Calculated properties

Calculations on rearranged clean β-Si3N4(0001) + 4.0 Cl(ads) per nm² (1.50 nm² cell) with r2SCAN+rVV10 (remark: a rebuilt layer, which a real surface needn't reach) yield an average Bader charge on added Cl atoms coordinated to 1 Si of -0.78 e and a mean Cl-Si bond distance for added Cl coordinated to 1 Si of 2.036 Å.